Calculated properties

r2SCAN gives YCuP2 (space group Fmm2, #42) an imaginary part of the interband dielectric function at 0.5 eV of 5.5, an imaginary part of the interband dielectric function at 0.75 eV of 7.8, an imaginary part of the interband dielectric function at 1 eV of 10, an imaginary part of the interband dielectric function at 1.25 eV of 14, an imaginary part of the interband dielectric function at 1.5 eV of 14 and an imaginary part of the interband dielectric function at 2 eV of 11.
r2SCAN gives Sr4CuAg3 (space group Pmm2, #25) an imaginary part of the interband dielectric function at 0.5 eV of 24, an imaginary part of the interband dielectric function at 0.75 eV of 46, an imaginary part of the interband dielectric function at 1 eV of 24, an imaginary part of the interband dielectric function at 1.25 eV of 17, an imaginary part of the interband dielectric function at 1.5 eV of 12 and an imaginary part of the interband dielectric function at 2 eV of 9.7.
r2SCAN gives Ti3Nb2Ge3 (space group P63/mcm, #193) an imaginary part of the interband dielectric function at 0.5 eV of 55, an imaginary part of the interband dielectric function at 0.75 eV of 31, an imaginary part of the interband dielectric function at 1 eV of 36, an imaginary part of the interband dielectric function at 1.25 eV of 40, an imaginary part of the interband dielectric function at 1.5 eV of 30 and an imaginary part of the interband dielectric function at 2 eV of 21.
r2SCAN gives Nb14S5 (space group Pnma, #62) an imaginary part of the interband dielectric function at 3 eV of 20 and an imaginary part of the interband dielectric function at 5 eV of 11.
r2SCAN predicts that CsCo2S2 (space group I4/mmm, #139) has an imaginary part of the interband dielectric function at 0.5 eV of 0.33, an imaginary part of the interband dielectric function at 0.75 eV of 1.3, an imaginary part of the interband dielectric function at 1 eV of 4.2, an imaginary part of the interband dielectric function at 1.25 eV of 5.6, an imaginary part of the interband dielectric function at 1.5 eV of 4.0 and an imaginary part of the interband dielectric function at 2 eV of 4.5.
r2SCAN gives CaAuZnAl2 (space group I4mm) an imaginary part of the interband dielectric function at 3 eV of 11 and an imaginary part of the interband dielectric function at 5 eV of 4.9.
r2SCAN gives ZrNiSb (space group Pnma, #62) an imaginary part of the interband dielectric function at 0.5 eV of 47, an imaginary part of the interband dielectric function at 0.75 eV of 37, an imaginary part of the interband dielectric function at 1 eV of 23, an imaginary part of the interband dielectric function at 1.25 eV of 18, an imaginary part of the interband dielectric function at 1.5 eV of 21 and an imaginary part of the interband dielectric function at 2 eV of 19.
r2SCAN predicts that LaPd3Zn9 (space group C2/m, #12) has an imaginary part of the interband dielectric function at 0.5 eV of 143, an imaginary part of the interband dielectric function at 0.75 eV of 88, an imaginary part of the interband dielectric function at 1 eV of 45, an imaginary part of the interband dielectric function at 1.25 eV of 26, an imaginary part of the interband dielectric function at 1.5 eV of 19 and an imaginary part of the interband dielectric function at 2 eV of 13.
r2SCAN predicts that IrCu3 (space group P4/nmm, #129) has an imaginary part of the interband dielectric function at 3 eV of 11 and an imaginary part of the interband dielectric function at 5 eV of 5.8.
r2SCAN predicts that Ba3AgZn2 (space group P4/mmm) has an imaginary part of the interband dielectric function at 0.5 eV of 59, an imaginary part of the interband dielectric function at 0.75 eV of 21, an imaginary part of the interband dielectric function at 1 eV of 18, an imaginary part of the interband dielectric function at 1.25 eV of 16, an imaginary part of the interband dielectric function at 1.5 eV of 10 and an imaginary part of the interband dielectric function at 2 eV of 9.1.
r2SCAN gives Y3PdIn3Ge2 (space group P-62m, #189) an imaginary part of the interband dielectric function at 3 eV of 17 and an imaginary part of the interband dielectric function at 5 eV of 6.9.
r2SCAN predicts that Cr5Rh (space group P4/mmm, #123) has an imaginary part of the interband dielectric function at 3 eV of 22 and an imaginary part of the interband dielectric function at 5 eV of 14.
r2SCAN gives VMo5Cr4 (space group P4/mmm, #123) an imaginary part of the interband dielectric function at 3 eV of 29 and an imaginary part of the interband dielectric function at 5 eV of 14.
r2SCAN predicts that Hf2V3Rh (space group R-3m, #166) has an imaginary part of the interband dielectric function at 3 eV of 16 and an imaginary part of the interband dielectric function at 5 eV of 8.9.
r2SCAN predicts that Nd2Mn3Cu9P7 (space group P-6) has an imaginary part of the interband dielectric function at 3 eV of 15 and an imaginary part of the interband dielectric function at 5 eV of 8.4.
r2SCAN predicts that Y2RhCu3Ge4 (space group P-4m2, #115) has an imaginary part of the interband dielectric function at 0.5 eV of 62, an imaginary part of the interband dielectric function at 0.75 eV of 45, an imaginary part of the interband dielectric function at 1 eV of 30, an imaginary part of the interband dielectric function at 1.25 eV of 23, an imaginary part of the interband dielectric function at 1.5 eV of 19 and an imaginary part of the interband dielectric function at 2 eV of 15.
r2SCAN predicts that Sc2Pt6B (space group R-3m, #166) has an imaginary part of the interband dielectric function at 0.5 eV of 27, an imaginary part of the interband dielectric function at 0.75 eV of 17, an imaginary part of the interband dielectric function at 1 eV of 20, an imaginary part of the interband dielectric function at 1.25 eV of 24, an imaginary part of the interband dielectric function at 1.5 eV of 29 and an imaginary part of the interband dielectric function at 2 eV of 32.
r2SCAN gives TiIrP (space group P21/m, #11) an imaginary part of the interband dielectric function at 3 eV of 17 and an imaginary part of the interband dielectric function at 5 eV of 9.8.
r2SCAN gives Sc2NiIrIn4 (space group Amm2, #38) an imaginary part of the interband dielectric function at 3 eV of 13 and an imaginary part of the interband dielectric function at 5 eV of 8.6.
r2SCAN predicts that NaTa3N5 (space group Cmcm, #63) has an imaginary part of the interband dielectric function at 0.5 eV of 9.0, an imaginary part of the interband dielectric function at 0.75 eV of 9.6, an imaginary part of the interband dielectric function at 1 eV of 7.0, an imaginary part of the interband dielectric function at 1.25 eV of 9.6, an imaginary part of the interband dielectric function at 1.5 eV of 7.0 and an imaginary part of the interband dielectric function at 2 eV of 3.4.
r2SCAN gives Sr3Au2In7 (space group R-3m) an imaginary part of the interband dielectric function at 0.5 eV of 85, an imaginary part of the interband dielectric function at 0.75 eV of 53, an imaginary part of the interband dielectric function at 1 eV of 41, an imaginary part of the interband dielectric function at 1.25 eV of 33, an imaginary part of the interband dielectric function at 1.5 eV of 27 and an imaginary part of the interband dielectric function at 2 eV of 15.
r2SCAN predicts that Hf2MnCu (space group Fm-3m, #225) has an imaginary part of the interband dielectric function at 3 eV of 16 and an imaginary part of the interband dielectric function at 5 eV of 9.0.
r2SCAN+rVV10 gives In2Se (space group Cmcm) an imaginary part of the interband dielectric function at 0.5 eV of 12, an imaginary part of the interband dielectric function at 0.75 eV of 18, an imaginary part of the interband dielectric function at 1 eV of 20, an imaginary part of the interband dielectric function at 1.25 eV of 26, an imaginary part of the interband dielectric function at 1.5 eV of 29 and an imaginary part of the interband dielectric function at 2 eV of 23.
r2SCAN gives Zr2AgAl2 (space group P4/mbm, #127) an imaginary part of the interband dielectric function at 0.5 eV of 47, an imaginary part of the interband dielectric function at 0.75 eV of 33, an imaginary part of the interband dielectric function at 1 eV of 22, an imaginary part of the interband dielectric function at 1.25 eV of 26, an imaginary part of the interband dielectric function at 1.5 eV of 28 and an imaginary part of the interband dielectric function at 2 eV of 23.
r2SCAN gives Rh4Pt5Cu (space group P4/mmm, #123) an imaginary part of the interband dielectric function at 0.5 eV of 245, an imaginary part of the interband dielectric function at 0.75 eV of 108, an imaginary part of the interband dielectric function at 1 eV of 62, an imaginary part of the interband dielectric function at 1.25 eV of 43, an imaginary part of the interband dielectric function at 1.5 eV of 36 and an imaginary part of the interband dielectric function at 2 eV of 24.
r2SCAN predicts that CaHfPt2 (space group P4/mmm, #123) has an imaginary part of the interband dielectric function at 3 eV of 6.4 and an imaginary part of the interband dielectric function at 5 eV of 11.
r2SCAN gives VMoNiIr (space group Pmmm) an imaginary part of the interband dielectric function at 0.5 eV of 63, an imaginary part of the interband dielectric function at 0.75 eV of 54, an imaginary part of the interband dielectric function at 1 eV of 48, an imaginary part of the interband dielectric function at 1.25 eV of 51, an imaginary part of the interband dielectric function at 1.5 eV of 43 and an imaginary part of the interband dielectric function at 2 eV of 43.
r2SCAN predicts that Pd5SnBi (space group P4/mmm, #123) has an imaginary part of the interband dielectric function at 0.5 eV of 82, an imaginary part of the interband dielectric function at 0.75 eV of 54, an imaginary part of the interband dielectric function at 1 eV of 38, an imaginary part of the interband dielectric function at 1.25 eV of 31, an imaginary part of the interband dielectric function at 1.5 eV of 31 and an imaginary part of the interband dielectric function at 2 eV of 20.
r2SCAN gives Mg2NiPdGe2 (space group Ibam, #72) an imaginary part of the interband dielectric function at 3 eV of 8.0 and an imaginary part of the interband dielectric function at 5 eV of 7.0.
r2SCAN predicts that La3RuAl (space group P-1) has an imaginary part of the interband dielectric function at 3 eV of 15 and an imaginary part of the interband dielectric function at 5 eV of 7.4.